Sr4SnGeO8 in #12 was studied in SG4, where its one-third of the trace of the high-frequency dielectric tensor equals 4.036 and its orientationally averaged refractive index in the long-wavelength limit equals 2.009.